- gaseous B(NH2)(NHtBu)2⁺, doublet, cation of: aminobis(tert-butylamino)borane: ωB97X-D3(BJ) lowest Hirshfeld spin population on one tert-butylamido ligand 0.40, highest Hirshfeld spin population on one tert-butylamido ligand 0.62